Simulation summary

Within r²SCAN, a complex of a Mg atom occupying an Al lattice site and a N atom occupying an O lattice site (Mg_Al–N_O) in rhombohedral AlLaO₃ (charge +4, C1 symmetry, further mode above the host's phonon bands: the highest of 2, largest on an O with 2 Al and 2 La as neighbours) is found to have a harmonic wavenumber of 847 1/cm.
Within HSE06 ΔSCF on r2SCAN+rVV10 geometries, a C atom (in C4H12NSi; bonded to 3 H and N; one of 2 alike) of reacted SiMe2(NMe2)2 (split into C4H12NSi (on Al and O) and C2H6N (on Al)) on bare α-Al2O3(0001) (coverage 0.73 per nm²) (remark: not checked against measurements; other products may be lower) is found to have a C 1s core-level shift with respect to C bound to 3 H and N in gaseous bis(dimethylamino)dimethylsilane of -0.11 eV.
The etch step (*CH2)Si(CH3)3 + HF(g) + NH3(g) → *CH3 + NH3(g) + SiF(CH3)3(g) (HF breaking the last Si-C back bond, with NH3 as the proton's relay) on hydroxylated α-cristobalite SiO₂(101) (4.9 OH/nm², single silanols) (simulation box with 1.63 nm² in-plane area) was studied in r2SCAN+rVV10 (remark: not checked against measurements), where its ΔE_ads of the co-adsorbed reactant pair (negative if favorable) equals -1.63 eV, its E(separated products) − E(separated reactants) equals -1.31 eV, its ΔEr for the most favorable site identified (isolated reactants → isolated products) equals -1.37 eV, its adsorbed product complex energy with respect to the isolated reactants equals -2.34 eV and its energy cost of releasing both volatile products from the surface into the gas phase equals 1.03 eV.
A Cl atom (bonded to Al) of intact adsorbed AlCl3 on (0001) face of wurtzite-structure ZnO after hydroxylation, carrying 5.6 OH bridges per nm² (coverage 0.92 × 10¹⁴ cm⁻²) was studied in r2SCAN+rVV10 (remark: the slab has an unscreened polarization field; partly dissociated, with a bond stretched by over 18%; at best metastable, as a reacted form is lower; a bond of the surface opens), where its bond distance R(Cl–Al) equals 2.12 Å and its perpendicular height above the outermost heavy atom of the adsorbate-free substrate equals 3.6 Å.
A C atom (bonded to 3 Si at 1.85 to 1.94 Å and 1 Sb at 2.09 Å; bonded to the added Sb; 1.4 Å into the 4H-SiC from the interface at the Si face (0001) of 4H-SiC) at a Si dangling bond (backed by three C) with Sb in place of the Si (charge +1; spin moment 1 μB; 0.5 Å into the 4H-SiC from the interface at the Si face (0001) of 4H-SiC) in a stack of SiO2 on the polar faces of 4H-SiC was studied in HSE (remark: one small model of the interface), where its net charge on C from ground-state IAO population analysis equals -1.01 e.
Within HSE06 ΔSCF on r2SCAN+rVV10 geometries, a surface O atom (bonded to 3 Hf, and to Ti of the adsorbate; 1.3 Å below the adsorbate-free surface's top heavy atom) beside the adsorbed product of the step O-Ti(OiPr)3* + H2O → O-Ti(OH)(OiPr)2* + iPrOH (earlier: Ti(OiPr)4 binds at O-H and loses OiPr as iPrOH) on hydroxyl-covered monoclinic HfO₂(1̄11) with OH densities of 2.3 nm⁻² (terminal) and 2.3 nm⁻² (bridging) (coverage 0.76 × 10¹⁴ cm⁻²) (remark: its lab check passed, but had no case like this; the product may have lower forms) is found to have an O 1s core ionization energy (relative to the vacuum level of the surface with no adsorbate, calibrated using one experimental peak) of 535.17 eV and a ΔBE(O 1s) vs. the substrate peak of -0.03 eV.
a near-interface oxygen vacancy in the a-Al₂O₃/SnO(001) stack (distance from interface 2 into SnO = 2.8 Å, 4 bonds to Sn) was studied in HSE06+D3(BJ) (remark: one site in one model), where its total spin magnetic moment (q = +2) equals 0.00 μ_B and its shortest Sn–Sn internuclear distance across the vacancy with defect charge q = +2 equals 3.86 Å.
one F atom replacing one O atom in amorphous In-Ga-Zn oxide (In:Ga:Zn atomic ratio 5:1:3) (at the oxygen site bound to zinc at 1.91 and 1.98 Å and to indium at 2.16 and 2.23 Å prior to defect formation) was studied in DD-PBE0 (remark: a learned potential made the glass; not checked against measurements; one site in one model), where its Fermi level, counted upwards from the conduction band minimum, at which the ion takes two electrons and parts into a neutral O vacancy and a distant ion (charge +1) equals 0.32 eV.
One H2O molecule in a-ZrSiO₄ (at one cell's bottleneck, in a ring of 1 Zr, 6 Si and 7 O atoms, centred 1.88 Å from the nearest atom of the undisturbed glass, closest contact H to O 1.92 Å) was studied in PBE0-D3(BJ) on r2SCAN+rVV10 geometries (remark: not checked against measurements; a learned potential made the glass; for the intact gas, which may also react with the glass; a lower path may be missing), where its bottleneck energy of the easiest permeation path through the glass, relative to the permeant in vacuum equals 0.71 eV and its activation energy for diffusion, from the most stable site to the top of the easiest path through the glass equals 1.67 eV.
Eu-doped monoclinic Hf₀.₅Zr₀.₅O₂ (P21/c) with Eu on 12.5% of cation sites and charge-compensating vacancies on 3.12% of O sites (zero stress, one Hf₁₄Zr₁₄Eu₄O₆₂ special quasirandom structure (SQS)) was studied in r2SCAN+rVV10, where its average Bader charge per Eu atom equals 2.21 e, its average Bader charge per Hf atom equals 2.71 e, its average Bader charge per Zr atom equals 2.68 e and its average Bader charge per O atom equals -1.36 e.
The etch step (*N)2(*NH)SiH + H2O(g) → (*N)2SiH(OH)···*NH2 (H2O adding across the Si-N back bond (to *NH)) on β-Si3N4(0001) with 6.0 NH2 and 6.0 NH per nm² (1.50 nm² cell) was studied in transition-state theory on HSE06-D3(BJ)//r2SCAN+rVV10 (remark: r2SCAN+rVV10 missed its lab check on barriers), where its log10 of the elementary-step rate constant in s⁻¹ from the adsorbed state at T = 25 °C equals -15.7 and its log10 of the elementary-step rate constant in s⁻¹ from the adsorbed state at T = 250 °C equals -3.6.
Within r2SCAN+rVV10, Mo(C6H6)2 adsorbed on bare Ru(0001) (coverage 0.99 per nm², intact) (remark: partly dissociated, with a bond stretched by over 18%; at best metastable, as a reacted form is lower in r2SCAN+rVV10) is found to have a largest Mo-C bond length change upon adsorption of 2.393 Å, a largest change in C-C bond length on adsorption of 0.067 Å and a largest C-H bond length change upon adsorption of 0.025 Å.
The band of the N-N stretch of NH2 bonded to N and Rh (mixed with the wag of NH2 bonded to N and Rh; one mode per cell) at the reacting site after the step N2H4 → NHNH2* + H* (N2H4 dissociates at a bond to H) on bare Rh(111) (1.0 nm² cell) was studied in GGA-PBEsol (remark: the product may have lower forms), where its mean internuclear distance r of the bonds taking part in the stretch equals 1.434 Å.
Al(C₂H₅)Br₂* → Al(C₂H₅)Br* + Br* over the clean Al-terminated D023-ZrAl₃(110) surface was studied in harmonic transition-state theory on RPBE//rev-vdW-DF2, where its log10 of the forward rate coefficient in s⁻¹ at 200 °C equals 12.3, its log10 of the forward rate coefficient in s⁻¹ at 300 °C equals 12.3, its log10 of the forward rate coefficient in s⁻¹ at 400 °C equals 12.4, its log10(k_rev/s⁻¹) at 300 °C, per site at unit coverages equals 9.9 and its log10 of the reactive sticking coefficient at 300 °C equals 0.0.
Within HSE06 on r2SCAN geometries, an O atom (bonded to 1 In, 1 Ga and 1 Zn; 3.79 Å from the defect) at interstitial H (charge -1; as a hydroxyl; nearest metals Ga at 2.4 Å, Ga at 2.4 Å, Zn at 2.6 Å, Ga at 3.2 Å and Ga at 3.3 Å) in amorphous InGaZnO4 (cooled at 3 K/ps) (remark: such values missed their lab check; a learned potential made the glass; it may ionize in a larger cell; metals trap two of the electrons, and in HSE06 such forms are almost never as stable as charge +1) is found to have an oxygen-17 quadrupolar coupling C_Q of 5.35 MHz.
Within r2SCAN+rVV10, the reaction Ca* + 2 F* + 2 H(Me2amd)(g) → Ca vacancy + Ca(Me2amd)2(g) + 2 HF(g) (Me2amd = N,N'-dimethylacetamidinate) at a top Ca atom (originally bonded to 7 F) on (111) facet of CaF₂ (periodic surface cell, 1.52 nm² in area) (remark: this method missed its lab check on which materials etch) is found to have an overall reaction energy per removed atom of 7.20 eV.